DFT results

## WIr2Rh [Amm2], neutral Rh_W center (site 2 of 2), 32-atom cell, chemical potentials of the pure elements
DFT-PBEsol results
formation energy: 1.72 eV

## Ta5VCN5 [P3m1], neutral Va_V center, 48-atom cell, chemical potentials of the pure elements
DFT-HSE06 results
remark: doubtful: it includes the strain energy of another functional's geometry
formation energy: 3.74 eV

## HfTaNb [P3m1], neutral Nb_Ta center, 27-atom cell, chemical potentials of the pure elements
rMS-RPBEl results
remark: doubtful: it includes the strain energy of another functional's geometry
formation energy: -0.08 eV

## MgNb2Ir3 [P4/mmm], neutral Nb_Mg center, 24-atom cell, chemical potentials of the pure elements
DFT-HSE06 results
remark: doubtful: it includes the strain energy of another functional's geometry
formation energy: -0.41 eV

## Mg2PtPd3 [Cmmm], neutral Va_Pd center (next to 4 Mg, 4 Pd and 4 Pt), 36-atom cell, chemical potentials of the pure elements
DFT-r2SCAN results
formation energy: 1.45 eV

## Y8CP3S4 [R-3m], neutral Va_Y center (next to 3 P and 3 S), 32-atom cell, chemical potentials of the pure elements
DFT-PBEsol results
formation energy: 3.85 eV

## Ti2Pt3Ni3 [Pmmm], neutral Pt-on-Ti antisite, 32-atom cell, from the pure elements
PET-OMat-S (machine-learned potential) results
formation energy: 2.33 eV

## Ge4Si11C [Pm], neutral Si vacancy (site 8 of 11), 32-atom cell, from the pure elements
r2SCAN+D3(BJ) results
remark: doubtful: it includes the strain energy of another functional's geometry
formation energy: 2.96 eV

## Ga2Al2NP3 [P1], neutral Ga vacancy (next to 1 N), 32-atom cell, from the pure elements
LAK results
remark: doubtful: it includes the strain energy of another functional's geometry
formation energy: 3.58 eV

## TaCo6Al [P-6m2], neutral Ta-on-Co antisite (site 1 of 2), 24-atom cell, from the pure elements
N12 results
remark: doubtful: it includes the strain energy of another functional's geometry
formation energy: 0.09 eV

## BaAuIn2Si [I4mm], neutral Va_Ba center, 25-atom cell, chemical potentials of the pure elements
SOGGA results
remark: doubtful: it includes the strain energy of another functional's geometry
formation energy: 3.74 eV

## LaZrN2 [R-3m], neutral N_i center, 28-atom cell, chemical potentials of the pure elements
DFT-HSE06 results
remark: doubtful: it includes the strain energy of another functional's geometry
formation energy: 2.10 eV

## RbNiBr3 [P63/mmc], neutral F_i center, 30-atom cell, chemical potentials of the pure elements
r2SCAN+rVV10 results
remark: not the ground state
formation energy: -0.40 eV

## In5Ga3As4Sb4 [P1], neutral As_Ga center (site 2 of 3), 32-atom cell, chemical potentials of the pure elements
MACE-MPA-0 (machine-learned potential) results
formation energy: 1.16 eV

## MgRh2BiO6 [R3], neutral Rh_Bi center, 40-atom cell, chemical potentials of the pure elements
SCAN results
remark: doubtful: it includes the strain energy of another functional's geometry
formation energy: 0.65 eV

## Hf3MoC2Si2 [P3m1], neutral Va_Si center (next to 3 Hf and 3 Mo), 32-atom cell, chemical potentials of the pure elements
DFT-HSE06 results
remark: doubtful: it includes the strain energy of another functional's geometry
formation energy: 2.38 eV

## TiMo3S7Se [Pm], neutral S_Mo center (next to 5 S and 1 Se), 24-atom cell, chemical potentials of the pure elements
vdW-DF-cx results
remark: doubtful: it includes the strain energy of another functional's geometry
formation energy: 5.22 eV

## YSc3In3N7 [Cm], neutral Va_In center (site 1 of 3), 42-atom cell, chemical potentials of the pure elements
DFT-HSE06 results
remark: doubtful: it includes the strain energy of another functional's geometry
formation energy: 6.22 eV

## NbMoCr4 [F-43m], neutral Va_Cr center, 24-atom cell, chemical potentials of the pure elements
r2SCAN+rVV10 results
formation energy: 2.14 eV

## Pt6Cu5As [Immm], neutral Pt_Cu center (site 1 of 3), 36-atom cell, chemical potentials of the pure elements
PET-MAD-S 1.6 (machine-learned potential) results
formation energy: 0.30 eV

## La5As4Sb [Immm], neutral Va_Sb center, 50-atom cell, chemical potentials of the pure elements
r2SCAN+SOC results
remark: doubtful: it includes the strain energy of another functional's geometry
formation energy: 2.86 eV

## BaSrRhGe [R3m], neutral N_i center, 28-atom cell, chemical potentials of the pure elements
DFT-r2SCAN results
remark: doubtful
formation energy: 0.24 eV

## In2Ga4AlSb7 [Imm2], neutral Al_In center, 28-atom cell, chemical potentials of the pure elements
r2SCAN+SOC results
remark: doubtful: it includes the strain energy of another functional's geometry
formation energy: -0.09 eV

## Sr3Mg2In9 [C2/m], neutral B_i center, 28-atom cell, chemical potentials of the pure elements
DFT-HSE06 results
remark: doubtful: it includes the strain energy of another functional's geometry
formation energy: 1.98 eV